compound	symmetry	functional	result
orthorhombic YRh4Si2	Pnma	r2SCAN	resistivity times mean free path along worst axis 49.2 ×10⁻¹⁶ Ω m²
orthorhombic Rh5Sb	Cmmm	r2SCAN	field gradient Vzz (Sb) 2.53 ×10²¹ V/m²; field gradient's asymmetry (Sb) 0.49; quadrupole coupling size (Sb) 33.2 MHz; highest NQR line (Sb) 9.55 MHz
orthorhombic Au2In3Ga9	Immm	r2SCAN	electrons per atom (filled shells, Au 5d) 9.5; band centre from the Fermi level (filled shells, Au 5d) -5.37 eV; electrons per atom (filled shells, In 5s) 1.3; band centre from the Fermi level (filled shells, In 5s) -4.09 eV; electrons per atom (filled shells, In 5p) 1.4; band centre from the Fermi level (filled shells, In 5p) -4.29 eV
hexagonal CaZnOSe	P6_3mc	r2SCAN	energy of formation -2.01 eV per atom
hexagonal Y3Rh2IrIn3	P-62m	r2SCAN	mean Bader basin volume (Y) 15.6 Å³; mean Bader basin volume (Rh) 27.2 Å³; mean Bader basin volume (Ir) 25.6 Å³; mean Bader basin volume (In) 21.4 Å³
triclinic C8H16CuN8Ni	P-1	r²SCAN+rVV10	hole mass (at 10° from [11−1]) 14 m_e; hole mass (at 14° from [1−1−1]) 34 m_e
monoclinic rubidium hydrosulfide	P2_1/m	r²SCAN+rVV10	energy above hull 13 meV/atom; cohesive energy 3.00 eV/atom; density 2.56 g/cm³
tetragonal NaYW2O8	I-4	r²SCAN shifted to the HSE06 gap	refractive index at 589 nm (across c) 2.07; refractive index at 589 nm (along c) 2.01